With HSE06 on r2SCAN geometries, we obtain for an O atom (bonded to 4 Zn; 2.66 Å from the defect) at an O vacancy holding two H (charge 0; as two H on metals; the missing O was bonded to 2 Ga and 1 Zn; nearest metals Zn at 1.9 Å, Ga at 1.9 Å, Ga at 2.1 Å, Ga at 3.0 Å and Ga at 3.1 Å) in amorphous In-Ga-Zn oxide (In:Ga:Zn = 1:1:4) (remark: such values missed their lab check; a learned potential made the glass; includes a lasting rearrangement of the glass) a C_Q(¹⁷O) of 2.88 MHz. With LAK on r2SCAN geometries, we obtain for an O atom (bonded to 4 In; 3.86 Å from the defect) at an O vacancy (charge +2; the missing O was bonded to 3 In; nearest metals In at 2.2 Å, In at 2.2 Å, In at 2.7 Å, In at 3.4 Å and In at 3.6 Å) in amorphous phase of In-Ga-Zn-O with 3:1:1 cation stoichiometry (remark: such values missed their lab check; a learned potential made the glass; includes a lasting rearrangement of the glass) a C_Q(¹⁷O) of 1.73 MHz. Calculations on an O atom (bonded to 1 Ga and 3 Zn; 3.71 Å from the defect) at an O vacancy holding two H (charge +2; as one H on metal and a hydroxyl; the missing O was bonded to 2 Ga and 1 Zn; nearest metals Ga at 1.8 Å, Ga at 1.9 Å, Zn at 2.3 Å, Zn at 2.7 Å and Zn at 3.6 Å) in amorphous gallium zinc oxide with an atomic Ga:Zn ratio of 1:2 with LAK on r2SCAN geometries (remark: such values missed their lab check; a learned potential made the glass) yield a C_Q(¹⁷O) of 3.54 MHz. Calculations on an O atom (bonded to 2 In and 1 Ga; 2.99 Å from the defect) at interstitial H (charge -1; as H on metal; nearest metals Zn at 1.7 Å, In at 1.9 Å, Zn at 2.7 Å, In at 2.9 Å and Ga at 3.3 Å) in amorphous InGaZnO4 with r2SCAN (remark: such values missed their lab check; a learned potential made the glass; usually not the lowest form at this charge; includes a lasting rearrangement of the glass) yield a C_Q(¹⁷O) of 5.90 MHz and a η (EFG) of 0.23.